DFT results

Task: estimate the r2SCAN meta-GGA result for orthorhombic MnLa$_{2}$Ge$_{3}$ in Pmm2, no. 25.
Answer: log moment slope with log volume 0.45 and hydrostatic bulk modulus 69.3 GPa

Task: estimate the r2SCAN+U result for trigonal MoNb$_{2}$Sr$_{3}$O$_{9}$ in P$\bar{3}$m1, no. 164.
Answer: log moment slope with log volume 0.83 and hydrostatic bulk modulus 177 GPa

Task: estimate the r2SCAN meta-GGA result for tetragonal Al$_{4}$Rh$_{3}$Fe in P4/mmm, no. 123.
Answer: log moment slope with log volume 3.34 and hydrostatic bulk modulus 190 GPa

Task: estimate the r2SCAN meta-GGA result for rhombohedral CuRh$_{3}$Sr$_{2}$ in R$\bar{3}$m, no. 166.
Answer: log moment slope with log volume 2.51 and hydrostatic bulk modulus 99.7 GPa

Q: What does r2SCAN meta-GGA give for rhombohedral Ru$_{4}$V$_{3}$Si in R$\bar{3}$m, no. 166?
A: The log moment slope with log volume is 4.24 and the hydrostatic bulk modulus is 266 GPa.

Task: estimate the r2SCAN meta-GGA result for monoclinic IrYb$_{2}$Ge$_{2}$ in C2/m, no. 12.
Answer: log moment slope with log volume -0.78 and hydrostatic bulk modulus 86.6 GPa

Task: estimate the r2SCAN meta-GGA result for triclinic Mn$_{8}$MoZr$_{3}$ in P1, no. 1.
Answer: log moment slope with log volume 1.33 and hydrostatic bulk modulus 89.0 GPa

Task: estimate the r2SCAN meta-GGA result for orthorhombic MnNb$_{3}$B$_{7}$ in Cmcm, no. 63.
Answer: log moment slope with log volume 3.77 and hydrostatic bulk modulus 277 GPa